| Crystal | Case | Method | Remark | Result |
|---|---|---|---|---|
| a-In–Ga–Zn–O with cation ratio In:Ga:Zn = 2:1:3 | Ga atom (with a share of the trapped electrons; neighbours O at 1.84, 1.92 and 1.95 Å; nearest metal In at 2.67 Å; 3.8 Å from the defect) at interstitial H (charge -1; as a hydroxyl; nearest metals In at 2.5 Å, In at 2.5 Å, Zn at 2.9 Å, In at 2.9 Å and Zn at 3.0 Å) | LAK on r²SCAN geometries | such values missed their lab check; a learned potential made the glass; metals trap two of the electrons, and in HSE06 such forms are almost never as stable as charge +1; includes a lasting rearrangement of the glass; the sign means little, as η is near 1 | quadrupole coupling C_Q of ⁷¹Ga -16.1 MHz; field-gradient asymmetry η 0.90 |
| amorphous gallium-zinc oxide (5:1 Ga:Zn) | Ga atom (bonded to 4 O; 3.93 Å from the defect) at two interstitial H from a split H2 (charge 0; as one H on metal and a hydroxyl; the metals nearest to either H are Ga at 1.6 Å, Ga at 2.4 Å, Ga at 2.5 Å, Zn at 2.8 Å and Ga at 3.0 Å) | r2SCAN | such values missed their lab check; a learned potential made the glass | quadrupole coupling C_Q of ⁷¹Ga 21.8 MHz; field-gradient asymmetry η 0.79 |
| a-In–Ga–Zn–O with cation ratio In:Ga:Zn = 1:3:6 | Ga atom (bonded to 4 O; 1.60 Å from the defect) at an O vacancy (charge +2; the missing O was bonded to 2 Ga and 1 Zn; nearest metals Ga at 1.6 Å, Ga at 2.0 Å, Zn at 2.4 Å, Ga at 3.3 Å and Zn at 3.3 Å) | HSE06 on r²SCAN geometries | such values missed their lab check; a learned potential made the glass; includes a lasting rearrangement of the glass; the sign means little, as η is near 1 | quadrupole coupling C_Q of ⁷¹Ga -14.4 MHz |
| a-In–Ga–Zn–O with cation ratio In:Ga:Zn = 2:1:2 | Ga atom (bonded to 4 O; 3.10 Å from the defect) at interstitial H (charge -1; as H on metal; nearest metals Zn at 1.7 Å, Ga at 2.0 Å, Zn at 2.0 Å, Ga at 3.1 Å and Zn at 3.2 Å) | LAK on r²SCAN geometries | such values missed their lab check; a learned potential made the glass; usually not the lowest form at this charge | quadrupole coupling C_Q of ⁷¹Ga -7.1 MHz |
| a-In–Ga–Zn–O with cation ratio In:Ga:Zn = 2:3:1 | Ga atom (with a share of the trapped electrons; neighbours O at 1.84, 1.96 and 2.15 Å; nearest metal In at 2.84 Å; 1.49 Å from the defect) at an O vacancy (charge 0; the missing O was bonded to 1 In and 2 Ga; nearest metals Ga at 1.5 Å, In at 1.9 Å, Ga at 2.4 Å, Ga at 3.3 Å and Ga at 3.7 Å) | HSE06 on r²SCAN geometries | such values missed their lab check; a learned potential made the glass | quadrupole coupling C_Q of ⁷¹Ga -36.3 MHz; field-gradient asymmetry η 0.84 |
| amorphous gallium-zinc oxide (1:1 Ga:Zn) | Ga atom (bonded to 5 O at 1.90 to 1.99 Å), quenched sample no. 4, free of defects | r2SCAN | such values missed their lab check; a learned potential made the glass | quadrupole coupling C_Q of ⁷¹Ga 15.5 MHz; field-gradient asymmetry η 0.44 |
| amorphous In-Ga-Zn oxide (In:Ga:Zn = 1:4:1) | Ga atom (bonded to 5 O; 2.41 Å from the defect) at interstitial H (charge -1; as a hydroxyl; nearest metals Ga at 2.4 Å, Ga at 2.6 Å, Zn at 2.7 Å, Ga at 2.8 Å and In at 3.0 Å) | r2SCAN | such values missed their lab check; a learned potential made the glass; it may ionize in a larger cell; metals trap two of the electrons, and in HSE06 such forms are almost never as stable as charge +1 | quadrupole coupling C_Q of ⁷¹Ga -13.3 MHz; field-gradient asymmetry η 0.48 |
| amorphous Ga-Zn oxide (Ga:Zn = 1:2) | Ga atom (bonded to 4 O; 2.71 Å from the defect) at interstitial H (charge -1; as a hydroxyl; nearest metals Zn at 2.5 Å, Ga at 2.5 Å, Zn at 2.6 Å, Ga at 2.7 Å and Zn at 2.8 Å) | LAK on r²SCAN geometries | such values missed their lab check; a learned potential made the glass; it may ionize in a larger cell; metals trap two of the electrons, and in HSE06 such forms are almost never as stable as charge +1 | quadrupole coupling C_Q of ⁷¹Ga 9.4 MHz |
| Ga2O3 (amorphous) | Ga atom (neighbours O at 1.86, 1.93, 1.95 and 2.04 Å; H at 1.64 Å; nearest metal Ga at 3.09 Å; 1.64 Å from the defect) at an O vacancy holding one H (charge -1; as H on metal; the missing O was bonded to 3 Ga; nearest metals Ga at 2.0 Å, Ga at 2.0 Å, Ga at 2.6 Å, Ga at 2.7 Å and Ga at 3.0 Å) | HSE06 on r²SCAN geometries | such values missed their lab check; a learned potential made the glass; metals trap two of the electrons | quadrupole coupling C_Q of ⁷¹Ga -20.0 MHz; field-gradient asymmetry η 0.68 |
| amorphous gallium-zinc oxide (2:1 Ga:Zn) | Ga atom (bonded to 4 O; to 5 O without the defect; 2.15 Å from the defect) at interstitial H (charge -1; as a hydroxyl; nearest metals Ga at 2.2 Å, Ga at 2.2 Å, Zn at 2.4 Å, Ga at 2.9 Å and Ga at 3.1 Å) | HSE06 on r²SCAN geometries | such values missed their lab check; a learned potential made the glass; metals trap two of the electrons | quadrupole coupling C_Q of ⁷¹Ga -10.4 MHz |
| amorphous indium-gallium oxide (1:5 In:Ga) | Ga atom (bonded to 4 O; 3.41 Å from the defect) (the higher in coupling of 2 such) at an O vacancy with two H 4.0 and 5.8 Å away (charge +2; as one H on metal and a hydroxyl; the missing O was bonded to 3 Ga; the metals nearest to the vacant site are Ga at 2.1 Å, Ga at 2.2 Å, Ga at 2.6 Å, Ga at 2.8 Å and Ga at 3.0 Å) | HSE06 on r²SCAN geometries | such values missed their lab check; a learned potential made the glass; includes a lasting rearrangement of the glass | quadrupole coupling C_Q of ⁷¹Ga -15.1 MHz |
| a-In–Ga–Zn–O with cation ratio In:Ga:Zn = 1:3:2 | Ga atom (bonded to 4 O; 3.41 Å from the defect) at an O vacancy with one H 2.5 Å away (charge -1; as H on metal; the missing O was bonded to 2 In, 1 Ga and 1 Zn; the metals nearest to the vacant site are In at 1.8 Å, In at 1.9 Å, Ga at 2.3 Å, Zn at 2.5 Å and Zn at 3.7 Å) | HSE06 on r²SCAN geometries | such values missed their lab check; a learned potential made the glass; metals trap two of the electrons, and in HSE06 such forms are almost never as stable as charge +1 | quadrupole coupling C_Q of ⁷¹Ga 14.7 MHz |
| amorphous indium-gallium oxide (1:1 In:Ga) | Ga atom (bonded to 5 O at 1.84 to 2.02 Å), quenched sample no. 5, free of defects | r2SCAN | such values missed their lab check; a learned potential made the glass; the sign means little, as η is near 1 | quadrupole coupling C_Q of ⁷¹Ga -8.9 MHz; field-gradient asymmetry η 0.92 |
| a-In–Ga–Zn–O with cation ratio In:Ga:Zn = 4:1:1 | Ga atom (bonded to 4 O; 3.20 Å from the defect) at an O vacancy (charge +2; the missing O was bonded to 2 In, 1 Ga and 1 Zn; nearest metals Zn at 2.2 Å, Ga at 2.3 Å, In at 2.5 Å, In at 2.5 Å and Ga at 3.2 Å) | HSE06 on r²SCAN geometries | such values missed their lab check; a learned potential made the glass; includes a lasting rearrangement of the glass | quadrupole coupling C_Q of ⁷¹Ga 14.1 MHz |
| low-density amorphous structure of InGaZnO4 at 5.53 grams per cubic centimetre | Ga atom (bonded to 4 O; 2.45 Å from the defect) at two interstitial H from a split H2 (charge 0; as one H on metal and a hydroxyl; the metals nearest to either H are Zn at 1.7 Å, Zn at 1.7 Å, Zn at 2.3 Å, Ga at 2.4 Å and Ga at 2.6 Å) | LAK on r²SCAN geometries | such values missed their lab check; a learned potential made the glass | quadrupole coupling C_Q of ⁷¹Ga -11.0 MHz |
| a-In–Ga–Zn–O with cation ratio In:Ga:Zn = 1:2:1 | Ga atom (neighbours O at 1.87, 1.87, 1.89, 2.01 and 2.16 Å; nearest metal Zn at 2.83 Å; 2.48 Å from the defect) at an O vacancy (charge +2; the missing O was bonded to 2 Ga and 1 Zn; nearest metals Ga at 2.5 Å, Zn at 2.7 Å, Ga at 2.7 Å, Ga at 2.9 Å and Ga at 3.1 Å) | r2SCAN | such values missed their lab check; a learned potential made the glass | quadrupole coupling C_Q of ⁷¹Ga 31.9 MHz; field-gradient asymmetry η 0.69 |
| amorphous In-Ga-Zn oxide (In:Ga:Zn = 3:2:1) | Ga atom (bonded to 4 O at 1.81 to 1.87 Å) (the higher in coupling of 2 such), defect-free, quenched sample 5 | HSE06 on r²SCAN geometries | such values missed their lab check; a learned potential made the glass | quadrupole coupling C_Q of ⁷¹Ga 13.6 MHz |
| amorphous indium-gallium oxide (1:2 In:Ga) | Ga atom (neighbours O at 1.93, 1.96, 2.04 and 2.08 Å; H at 1.57 Å; nearest metal Ga at 2.98 Å; 1.57 Å from the defect) at an O vacancy holding two H (charge +2; as one H on metal and a hydroxyl; the missing O was bonded to 3 Ga; nearest metals Ga at 1.8 Å, Ga at 2.3 Å, Ga at 2.7 Å, Ga at 3.0 Å and Ga at 3.0 Å) | r2SCAN | such values missed their lab check; a learned potential made the glass | quadrupole coupling C_Q of ⁷¹Ga -28.0 MHz; field-gradient asymmetry η 0.44 |
| amorphous indium-gallium oxide (2:1 In:Ga) | Ga atom (bonded to 4 O; 3.70 Å from the defect) at interstitial H (charge -1; as H on metal; nearest metals In at 1.9 Å, In at 2.3 Å, Ga at 3.0 Å, Ga at 3.1 Å and In at 3.2 Å) | HSE06 on r²SCAN geometries | such values missed their lab check; a learned potential made the glass; usually not the lowest form at this charge; the sign means little, as η is near 1 | quadrupole coupling C_Q of ⁷¹Ga -14.5 MHz |
| amorphous indium-gallium oxide (3:1 In:Ga) | Ga atom (bonded to 4 O at 1.82 to 1.89 Å) (the lower in coupling of 2 such), quenched sample no. 6, free of defects | HSE06 on r²SCAN geometries | such values missed their lab check; a learned potential made the glass | quadrupole coupling C_Q of ⁷¹Ga 13.6 MHz |
| a-In–Ga–Zn–O with cation ratio In:Ga:Zn = 1:1:4 | Ga atom (bonded to 4 O; 3.97 Å from the defect) at interstitial H (charge -1; as H on metal; nearest metals Zn at 1.6 Å, Zn at 1.7 Å, In at 2.9 Å, In at 2.9 Å and Zn at 3.0 Å) | r2SCAN | such values missed their lab check; a learned potential made the glass; usually not the lowest form at this charge | quadrupole coupling C_Q of ⁷¹Ga 11.4 MHz; field-gradient asymmetry η 0.49 |
| a-In–Ga–Zn–O with cation ratio In:Ga:Zn = 1:1:2 | Ga atom (bonded to 4 O; 3.18 Å from the defect) at an O vacancy holding one H (charge -1; as H on metal; the missing O was bonded to 1 In, 1 Ga and 1 Zn; nearest metals Ga at 1.7 Å, In at 2.2 Å, Zn at 2.4 Å, Zn at 3.1 Å and Zn at 3.2 Å) | LAK on r²SCAN geometries | such values missed their lab check; a learned potential made the glass; it may ionize in a larger cell; metals trap two of the electrons, and in HSE06 such forms are almost never as stable as charge +1 | quadrupole coupling C_Q of ⁷¹Ga -15.0 MHz |